First-principles data

When As on Si's site in 3C-SiC (F-43m) (charge +1) is calculated with HSE06 (partly with r²SCAN force constants) + T-matrix (remark: not checked against measurements; the defect's scattering is probably a little low; a weak resonance can come from the cell's size), the phonon frequency at the scattering resonance is 6.4 THz.

We ran HSE06 (partly with r²SCAN force constants) + T-matrix on the point defect Pt_C in carbon (Fd-3m, no. 227) (in the q = +2 charge state) (remark: not checked against measurements; from a small supercell, whose images affect the defect strongly) and found that its phonon frequency at the scattering resonance is 4.6 THz.